First-principles data

Crystal, Symmetry, Case, Method, Remark, Mean size of an atom's magnetic moment [μB], Largest size of an atom's magnetic moment [μB]
cobalt monoaluminide, Pm-3m, "Al lattice sites left vacant at random, defect concentration 12% on the Al sublattice, 6.1 per 100 sites overall, FM starting configuration", DFT (PBEsol), not fully relaxed, 0.03, 1.31